Simulation summary

Measurements on GeO2 (amorphous) find an optical gap of 5.63 eV.
Q: What does GGA-PBE give for GeO2 (C2221)?
A: The calculated E_g is 3.26 eV.